Calculated properties

thermal ALD of NbSi2 on Si-terminated NbSi2(10-12) from NbI5, then SiH3Cl, doses: 10 Pa for 2 s then 100 Pa for 10 s, with 5 s purges; a mean-field microkinetic model on optB88-vdW//rev-vdW-DF2 (worse than guessing on published processes) (remark: this model missed its lab check; saturation is unsure, as dense layers rebuild the surface; self-limited growth); net Nb growth per cycle (100 °C) 0.35 atoms/nm²; net Si growth per cycle (100 °C) 0.69 atoms/nm²